Simulation summary

| compound | case | theory | remark | substitution energy (F taken from gaseous HF minus ½ H2, W returned to solid W) [eV] |
|---|---|---|---|---|
| substitutional F at a site 4.4 Å below the W(110) surface | off-site relaxation of F | r2SCAN+rVV10 on rescaled rev-vdW-DF2 geometries | the same calculation in rev-vdW-DF2 missed its lab check on pure metals | 4.92 |